Computed values

| Formula | Symmetry | System | Functional | Remark | Result |
|---|---|---|---|---|---|
| cubic InP | F4̄3m | In-site Cd in the core of the 30° In-core Shockley partial, Burgers vector 1/6⟨112⟩, line along ⟨110⟩, glide plane (111), core structure: glide set, with its core atoms paired along the line, one defect per 16.7 Å of line | HSE06 on r2SCAN geometries | the same calculation in r2SCAN missed its lab check in Si; includes the potential of a charged line, which depends on the cell | defect–dislocation binding energy (>0 attractive), Fermi level 65% up the band gap, core charge +1, bulk charge -1 0.79 eV; Eb to the dislocation (q = -1, Eb > 0 attractive) 0.03 eV |
| cubic W | Im3̄m | Au substituting for W at a ⟨100⟩ edge dislocation, b = ⟨100⟩, ξ ∥ ⟨011⟩, (011) glide plane, defect repeated periodically every 8.9 Å along the line | r2SCAN on PBEsol geometries | this method missed its lab check | binding energy to the dislocation (positive = attractive) 2.00 eV |
| cubic AlAs | F4̄3m | substitutional In on the Al site at the As-core 30° Shockley partial, Burgers vector 1/6⟨112⟩, line along ⟨110⟩, glide plane (111), core structure: glide set, with its core atoms paired along the line, one defect per 16.1 Å of line | DFT (r2SCAN) | this method missed its lab check in Si | defect–dislocation interaction energy, attraction counted as positive, Fermi energy 0.69 eV above the valence band edge 0.19 eV; defect–dislocation interaction energy, attraction counted as positive, Fermi energy 1.05 eV above the valence band edge 0.22 eV |
| cubic Si | Fd3̄m | substitutional Tl on the Si site at the 90° Shockley partial dislocation, Burgers vector 1/6⟨112⟩, line along ⟨110⟩, glide plane (111), core structure: glide set, with the single-period reconstruction, one defect per 15.4 Å of line | HSE06 on r2SCAN geometries | the same calculation in r2SCAN missed its lab check | defect–dislocation interaction energy, attraction counted as positive, Fermi energy 0.1 eV above the valence band edge 0.96 eV; defect–dislocation interaction energy, attraction counted as positive, Fermi energy 0.98 eV above the valence band edge 0.76 eV |
| cubic GaAs | F4̄3m | Zn interstitial at the Ga core of the vacancy-type Frank partial, partial with b = 1/3⟨111⟩ bounding a (111) stacking fault, ξ ∥ ⟨110⟩, lowest-energy core of those found, 1 defect per 16.0 Å of line length | DFT (r2SCAN) | this method missed its lab check in Si | defect–dislocation interaction energy, attraction counted as positive, Fermi energy 0.09 eV above the valence band edge 0.75 eV; defect–dislocation interaction energy, attraction counted as positive, Fermi energy 0.85 eV above the valence band edge 1.62 eV |
| hexagonal SiC | P6₃mc | N interstitial at the Si core of the vacancy-type Frank partial, 4H, 1/4[0001] Burgers vector, ⟨11-20⟩ line, (0001) fault, lowest core configuration found, one defect per 12.3 Å of dislocation line | HSE06 on r2SCAN geometries | the same calculation in r2SCAN missed its lab check in Si; the clean core has a lower form, which was corrected for | Eb to the dislocation (q = 0, Eb > 0 attractive) 5.04 eV; Eb to the dislocation (q = +1, Eb > 0 attractive) 5.52 eV; Eb to the dislocation (q = -1, Eb > 0 attractive) 5.09 eV |
| Ge | Fd-3m | Fe on Ge's site at the Lomer edge dislocation, Burgers vector 1/2⟨110⟩, line along ⟨110⟩, glide plane (001), core structure: 5/7 ring, one defect per 16.1 Å of line | dielectric-dependent r2SCAN hybrid on r2SCAN geometries | the same calculation in r2SCAN missed its lab check in Si; may be much too strong, as the cell's other dislocations add to the shear; an electronic state is unsure; the crystal between the cell's cores is strongly sheared | defect–dislocation binding energy (>0 attractive), Fermi level 12% up the band gap, core charge -2, bulk charge -1 0.66 eV |
| hexagonal GaN | P6₃mc | Be_Ga at a perfect a-type screw dislocation in the basal plane, Burgers vector 1/3⟨11-20⟩, line along ⟨11-20⟩, core structure: shuffle set, in the middle of a six-membered ring, one defect per 12.7 Å of line | HSE06 on r2SCAN geometries | the same calculation in r2SCAN missed its lab check in Si | Eb to the dislocation (q = -1, Eb > 0 attractive) 0.78 eV |
| hexagonal AlN | P6₃mc | As substituting for N at an a-type threading edge dislocation (TED), Burgers vector 1/3⟨11-20⟩, line along [0001], glide plane (1-100), core structure: 4 ring, one defect per 10.0 Å of line | dielectric-dependent r2SCAN hybrid on r2SCAN geometries | the same calculation in r2SCAN missed its lab check in Si; the clean core has a lower form, which was corrected for; the core shifts or is rebuilt, so it depends on the defects' spacing | Eb to the dislocation (q = 0, Eb > 0 attractive) 4.59 eV |
| cubic Nb | Im3̄m | 1/2⟨111⟩ edge dislocation with an Cl interstitial, Burgers vector b = 1/2⟨111⟩, ξ = ⟨112⟩, glide on (110), linear defect density of 1 per 8.0 Å | RPBE on PBEsol geometries | the same calculation in r2SCAN missed its lab check in other metals | binding energy to the dislocation (positive = attractive) 1.17 eV |
| cubic GaP | F4̄3m | Ga vacancy in the core of the Ga-core 90° Lomer dislocation, Burgers vector 1/2⟨110⟩, line along ⟨110⟩, glide plane (001), core structure: 5/7 ring, one defect per 15.4 Å of line | HSE06 on r2SCAN geometries | the same calculation in r2SCAN missed its lab check in Si; may be much too strong, as the cell's other dislocations add to the shear; includes the potential of a charged line, which depends on the cell; the crystal between the cell's cores is strongly sheared; a neighbour fills the vacancy at the core or in the bulk | binding energy to the dislocation (positive = attractive) for a mid-gap Fermi level, charge state +1 at the core and -2 in the bulk 2.81 eV; Eb to the dislocation (q = +1, Eb > 0 attractive) 3.13 eV; Eb to the dislocation (q = -3, Eb > 0 attractive) 0.46 eV |
| cubic GaSb | F4̄3m | Sb-site Te in the core of the 30° Sb-core Shockley partial, Burgers vector 1/6⟨112⟩, line along ⟨110⟩, glide plane (111), core structure: glide set, with its core atoms paired along the line, one defect per 17.3 Å of line | DFT (r2SCAN) | this method missed its lab check in Si; includes the potential of a charged line, which depends on the cell | defect–dislocation interaction energy, attraction counted as positive, Fermi energy 0.09 eV above the valence band edge 0.19 eV; defect–dislocation interaction energy, attraction counted as positive, Fermi energy 0.36 eV above the valence band edge 0.73 eV |
| Ta | Im-3m | Au on Ta's site at the 1/2⟨111⟩ edge dislocation, Burgers vector 1/2⟨111⟩, line along ⟨112⟩, glide plane (110), one defect per 8.0 Å of line | DFT (PBEsol) | the same calculation in r2SCAN missed its lab check | binding energy to the dislocation (positive = attractive) 0.13 eV |